| formula | case | functional | remark | result |
|---|---|---|---|---|
| amorphous In-Zn oxide (In:Zn = 1:5) | Zn atom (neighbours O at 1.92, 1.95, 1.97 and 2.13 Å; nearest metal Zn at 2.94 Å; 2.45 Å from the defect) at interstitial H (charge +1; as a hydroxyl; nearest metals Zn at 2.4 Å, Zn at 2.4 Å, Zn at 2.5 Å, Zn at 2.8 Å and Zn at 2.8 Å) | LAK on r²SCAN geometries | such values missed their lab check; a learned potential made the glass | zinc-67 quadrupolar coupling C_Q -21.2 MHz; quadrupolar asymmetry parameter η_Q 0.69 |
| indium zinc oxide (amorphous, 1 In per 2 Zn) | Zn atom (bonded to 4 O; 3.38 Å from the defect) at an O vacancy holding one H (charge +1; as H on metal; the missing O was bonded to 4 Zn; nearest metals Zn at 1.8 Å, Zn at 1.8 Å, Zn at 2.0 Å, Zn at 2.4 Å and Zn at 3.1 Å) | r2SCAN meta-GGA | such values missed their lab check; a learned potential made the glass | zinc-67 quadrupolar coupling C_Q -5.9 MHz; quadrupolar asymmetry parameter η_Q 0.23 |
| gallium zinc oxide (amorphous, 1 Ga per 2 Zn) | Zn atom (bonded to 4 O; 3.41 Å from the defect) at an O vacancy holding two H (charge +2; as one H on metal and a hydroxyl; the missing O was bonded to 1 Ga and 3 Zn; nearest metals Ga at 1.7 Å, Zn at 2.1 Å, Zn at 2.3 Å, Zn at 2.9 Å and Ga at 3.4 Å) | HSE06 on r²SCAN geometries | such values missed their lab check; a learned potential made the glass | zinc-67 quadrupolar coupling C_Q 31.2 MHz |
| amorphous Ga-Zn oxide (Ga:Zn = 1:1) | Zn atom (bonded to 4 O at 1.92 to 2.01 Å), defect-free, quenched sample 7 | r²SCAN with semicore states | such values missed their lab check; a learned potential made the glass | zinc-67 quadrupolar coupling C_Q 17.1 MHz |
| amorphous In-Ga-Zn oxide (In:Ga:Zn = 2:1:2) | Zn atom (bonded to 4 O at 1.88 to 2.01 Å), defect-free, quenched sample 6 | r²SCAN with semicore states | such values missed their lab check; a learned potential made the glass | zinc-67 quadrupolar coupling C_Q -18.7 MHz |
| a-In–Ga–Zn–O with cation ratio In:Ga:Zn = 2:1:3 | Zn atom (bonded to 3 O; 3.43 Å from the defect) at an O vacancy holding one H (charge +1; as H on metal; the missing O was bonded to 1 Ga and 2 Zn; nearest metals Ga at 1.8 Å, Zn at 1.9 Å, Zn at 2.1 Å, Zn at 2.9 Å and Ga at 3.3 Å) | r2SCAN meta-GGA | such values missed their lab check; a learned potential made the glass | zinc-67 quadrupolar coupling C_Q 51.1 MHz; quadrupolar asymmetry parameter η_Q 0.09 |
| indium zinc oxide (amorphous, 1 In per 3 Zn) | Zn atom (bonded to 5 O; to 4 O without the defect; 3.35 Å from the defect) at interstitial H (charge -1; as H on metal; nearest metals Zn at 1.6 Å, Zn at 1.9 Å, In at 2.2 Å, Zn at 3.0 Å and Zn at 3.1 Å) | r2SCAN meta-GGA | such values missed their lab check; a learned potential made the glass; usually not the lowest form at this charge; the sign means little, as η is near 1 | zinc-67 quadrupolar coupling C_Q -10.4 MHz; quadrupolar asymmetry parameter η_Q 0.91 |
| a-In–Ga–Zn–O with cation ratio In:Ga:Zn = 1:3:6 | Zn atom (bonded to 4 O; 3.61 Å from the defect) at an O vacancy (charge 0; the missing O was bonded to 1 Ga and 2 Zn; nearest metals Zn at 1.3 Å, Ga at 1.6 Å, Ga at 2.8 Å, Zn at 2.9 Å and Zn at 3.4 Å) | r2SCAN meta-GGA | such values missed their lab check; a learned potential made the glass | zinc-67 quadrupolar coupling C_Q -13.6 MHz; quadrupolar asymmetry parameter η_Q 0.48 |
| gallium zinc oxide (amorphous, 1 Ga per 5 Zn) | Zn atom (bonded to 4 O; to 5 O without the defect; 2.48 Å from the defect) at interstitial H (charge -1; as H on metal; nearest metals Zn at 1.6 Å, Zn at 1.7 Å, Zn at 2.5 Å, Zn at 3.0 Å and Ga at 3.0 Å) | HSE06 on r²SCAN geometries | such values missed their lab check; a learned potential made the glass; usually not the lowest form at this charge; includes a lasting rearrangement of the glass; the sign means little, as η is near 1 | zinc-67 quadrupolar coupling C_Q -11.9 MHz |
| indium zinc oxide (amorphous, 1 In per 1 Zn) | Zn atom (bonded to 5 O at 2.02 to 2.20 Å), sample 6, generated by quenching, no defect introduced | LAK on r²SCAN geometries | such values missed their lab check; a learned potential made the glass | zinc-67 quadrupolar coupling C_Q 25.1 MHz |
| a-In–Ga–Zn–O with cation ratio In:Ga:Zn = 1:3:2 | Zn atom (bonded to 4 O; 3.84 Å from the defect) at interstitial H (charge +1; as a hydroxyl; nearest metals Ga at 2.4 Å, Zn at 2.6 Å, In at 3.0 Å, Ga at 3.1 Å and Zn at 3.3 Å) | LAK on r²SCAN geometries | such values missed their lab check; a learned potential made the glass | zinc-67 quadrupolar coupling C_Q 19.8 MHz |
| gallium zinc oxide (amorphous, 2 Ga per 1 Zn) | Zn atom (bonded to 5 O at 1.97 to 2.13 Å), sample 7, generated by quenching, no defect introduced | LAK on r²SCAN geometries | such values missed their lab check; a learned potential made the glass | zinc-67 quadrupolar coupling C_Q 17.5 MHz |
| amorphous In-Ga-Zn oxide (In:Ga:Zn = 1:1:4) | Zn atom (bonded to 4 O; 3.63 Å from the defect) at an O vacancy holding one H (charge +1; as H on metal; the missing O was bonded to 1 In and 3 Zn; nearest metals Zn at 1.8 Å, Zn at 1.8 Å, Zn at 2.0 Å, In at 2.4 Å and Ga at 3.6 Å) | LAK on r²SCAN geometries | such values missed their lab check; a learned potential made the glass | zinc-67 quadrupolar coupling C_Q 16.8 MHz |
| amorphous In-Ga-Zn oxide (In:Ga:Zn = 1:1:2) | Zn atom (bonded to 4 O; 3.36 Å from the defect) at an O vacancy holding two H (charge 0; as two H on metals; the missing O was bonded to 2 In and 2 Zn; nearest metals Zn at 1.8 Å, In at 2.2 Å, In at 2.4 Å, Zn at 2.6 Å and Ga at 3.3 Å) | HSE06 on r²SCAN geometries | such values missed their lab check; a learned potential made the glass | zinc-67 quadrupolar coupling C_Q -12.2 MHz |
| a-InGaZnO4 (low density, 5.53 g/cc) | Zn atom (bonded to 4 O; 3.32 Å from the defect) at an O vacancy with one H 2.7 Å away (charge -1; as H on metal; the missing O was bonded to 1 Ga and 2 Zn; the metals nearest to the vacant site are Ga at 1.4 Å, Zn at 1.8 Å, Ga at 2.9 Å, Zn at 3.4 Å and Ga at 3.7 Å) | LAK on r²SCAN geometries | such values missed their lab check; a learned potential made the glass; metals trap two of the electrons, and in HSE06 such forms are almost never as stable as charge +1; the sign means little, as η is near 1 | zinc-67 quadrupolar coupling C_Q 15.6 MHz |
| a-In–Ga–Zn–O with cation ratio In:Ga:Zn = 3:1:1 | Zn atom (bonded to 3 O at 1.89 to 1.96 Å), sample 8, generated by quenching, no defect introduced | r²SCAN with semicore states | such values missed their lab check; a learned potential made the glass | zinc-67 quadrupolar coupling C_Q 51.2 MHz |